{"compound": "individual Zn adatom at the Rh(111) B-step with triangular microfacets", "method": "transition-state theory on RPBE with PBEsol's prefactor", "remark": "the same calculation in r2SCAN+rVV10 missed its lab check on barriers", "adatom jump rate per path on the terrace at 25 °C [s⁻¹]": 6.6e+10}
{"compound": "amorphous ternary oxide containing indium and gallium in a mole ratio of 3 to 1", "system": "Ga atom (neighbours O at 1.86, 1.93, 1.94, 1.97 and 2.01 Å; nearest metal Ga at 3.13 Å), defect-free, melt-quenched sample 5", "method": "LAK ΔSCF on r²SCAN geometries", "remark": "not checked against measurements; a learned potential made the glass", "Ga 2p core-level binding energy shift relative to the Ga average in the defect-free film [eV]": -0.36}
{"compound": "α-cristobalite SiO2(101) with 4.9 single silanols per nm²", "system": "reaction O-Zr(NMe2)2(OH)* + H2O → O-Zr(NMe2)(OH)2* + HNMe2 (co-reactant's ligand exchange; following O-H* + Zr(NMe2)4 → O-Zr(NMe2)3* + HNMe2 and then O-Zr(NMe2)3* + H2O → O-Zr(NMe2)2(OH)* + HNMe2; the grafted Zr is bonded to one O and one OH of the surface), 1.63 nm² cell", "method": "HSE06-D3(BJ)//r²SCAN+rVV10", "E_LUMO of the reacted slab vs. vacuum (any gas-phase product removed) [eV]": -1.16}
{"compound": "the transition state for diffusion of S into the Ni/Si-terminated NiSi(010) surface", "system": "axes b < a < c, 1.7 S atoms/nm², between its most stable site up to 2.15 Å deep and that 2.15 to 4.3 Å deep", "method": "rev-vdW-DF2", "remark": "the saddle leads to a state with a displaced host atom", "net Bader charge of S [e]": -0.90}
{"compound": "BPSG dielectric containing three boron and two phosphorus atoms per 14 silicon atoms (represented by Si₂₈B₆P₄O₇₅)", "system": "reaction P=O + H2 → P(H)-OH of one molecule with one P=O bond, minimum encountered when sampling such bonds", "method": "r²SCAN on r²SCAN+rVV10 geometries", "remark": "barely checked against measurements; the glass is a bond-switching model; probably about 0.2 eV too low, to judge by coupled cluster on molecules", "E(TS) − E(free molecule) − E(empty glass) [eV]": 1.54}
{"compound": "zinc-blende indium monophosphide", "space_group": "F4̄3m, no. 216", "system": "nitrogen-on-phosphorus substitution neighboring an indium-site vacancy (N_P–V_In), charge -2, spin 1/2, about Cs symmetry, nucleus: In with 4 P at 2.55 to 2.58 Å, 2.56 Å from the atom with the most spin, mean of 2 alike", "method": "r²SCAN on HSE06 geometries", "site spin magnetisation (Voronoi-cell integration) [electrons]": 0.002}
{"compound": "titanium diboride", "space_group": "P6/mmm, no. 191", "system": "vanadium-on-titanium substitution", "method": "DFT (r2SCAN)", "remark": "not checked against measurements; may not be converged with the cell's size", "V impurity formation energy, referenced to bulk V and bulk Ti [eV]": 1.10}
{"compound": "CoSi2", "space_group": "Fm-3m", "system": "fluorite-type structure, in shear on (111) along [1-10], other stresses relaxed", "method": "RPBE", "Cauchy shear stress τ under 1.4% shear deformation [GPa]": 0.71, "Cauchy shear stress τ under 3.5% shear deformation [GPa]": 1.75, "Cauchy shear stress τ under 7% shear deformation [GPa]": 3.41, "Cauchy shear stress τ under 10.5% shear deformation [GPa]": 4.82}
{"compound": "surface-hydroxylated m-ZrO₂(1̄11) (4.5 OH_br/nm²)", "system": "surface Zr atom (bonded to 7 O, and to F of the adsorbate; 1.2 Å below the adsorbate-free surface's top heavy atom) beside intact adsorbed hexafluorobutadiene, adsorbed at an areal density of 0.75/nm²", "method": "PBEsol ΔSCF on r²SCAN+rVV10 geometries", "remark": "its lab check passed, but had no case like this; its calibration, in a metal, may not carry over; less sure for a transition metal in a compound", "Zr 3d5/2 binding energy (referenced to the vacuum level of the adsorbate-free surface, calibrated to one measured line) [eV]": 186.33}
{"compound": "amorphous ternary oxide containing gallium and zinc in a mole ratio of 1 to 1", "system": "Ga atom (bonded to 4 O; 3.19 Å from the defect) at an O vacancy (charge +2; the missing O was bonded to 2 Ga and 1 Zn; nearest metals Ga at 2.0 Å, Ga at 2.1 Å, Zn at 2.1 Å, Ga at 2.2 Å and Ga at 3.2 Å)", "method": "HSE06 on r²SCAN geometries", "remark": "such values missed their lab check; a learned potential made the glass; includes a lasting rearrangement of the glass", "⁷¹Ga NMR quadrupolar coupling parameter C_Q [MHz]": 21.3}
{"compound": "atomic O adsorbed on Al/Cu-terminated θ-CuAl2(101)", "method": "RPBE//rev-vdW-DF2", "remark": "the same calculation in rev-vdW-DF2 missed its lab check", "formation energy relative to H₂O(g) and H₂(g) [eV]": -1.04}
{"compound": "wurtzite gallium mononitride", "system": "arsenic-on-nitrogen substitution neighboring a lithium-on-gallium substitution (As_N–Li_Ga), charge -1, spin 1/2, about C3v symmetry, nucleus: Ga with 4 N at 1.89 to 1.97 Å, 3.57 Å from the atom with the most spin, mean of 6 alike", "method": "DD-PBE0 on HSE06 geometries", "e²qQ/h for ⁶⁹Ga [MHz]": -20.0, "site spin magnetisation (Voronoi-cell integration) [electrons]": -0.001}
{"compound": "amorphous oxide with a metal composition of In:Ga:Zn = 3:2:1", "system": "O atom (bonded to 2 In and 1 Ga; 3.01 Å from the defect) at an O vacancy with one H 3.5 Å away (charge -1; as H on metal; the missing O was bonded to 1 Ga and 3 Zn; the metals nearest to the vacant site are Zn at 1.5 Å, Ga at 1.7 Å, Zn at 2.0 Å, In at 3.3 Å and Ga at 3.5 Å)", "method": "DFT (r2SCAN)", "remark": "such values missed their lab check; a learned potential made the glass; metals trap two of the electrons, and in HSE06 such forms are almost never as stable as charge +1", "¹⁷O QCC (C_Q) [MHz]": 5.19, "ηQ": 0.18}
{"compound": "SiO₂ on strained Si₀.₇₅Ge₀.₂₅(110) lattice-matched in plane to Si", "system": "O atom (bonded to 2 Si at 1.62 to 1.64 Å with an angle of 127°; 2.3 Å from the defect's centre; 2.3 Å into the amorphous SiO2 from the interface) at an O vacancy (charge 0; 0.6 Å into the amorphous SiO2 from the interface) in a stack", "method": "hybrid DFT (HSE06)", "remark": "one small model of the interface", "q_O (IAO, ground state) [e]": -0.90}
{"compound": "O vacancy plus added NH near the interface between amorphous SiO₂ and the amorphous InGaZnO₄ beneath it", "system": "0.7 Å from interface 2 on the amorphous InGaZnO₄ side", "method": "hybrid DFT (HSE06)", "remark": "one site in one model; the passivant doesn't stay bonded at the defect", "net magnetic moment (spin only) in charge state +1 [μ_B]": 1, "Hirshfeld spin population of the most spin-polarized atom, N, charge state +1 [μ_B]": 0.78}
{"compound": "diamond-cubic Ge", "space_group": "Fd-3m", "system": "Au on Ge's site, at the measured lattice, charge -2, spin 1/2, about Cs symmetry, nucleus: Ge with 4 Ge at 2.43 to 2.46 Å, 6.12 Å from the atom with the most spin", "method": "hybrid DFT (HSE06)", "remark": "sensitive to the k-mesh", "site spin magnetisation (Voronoi-cell integration) [electrons]": 0.015, "s-orbital spin population in the atom's PAW sphere [electrons]": 0.002, "net p-electron spin within the atom's projector augmented-wave sphere [electrons]": 0.008}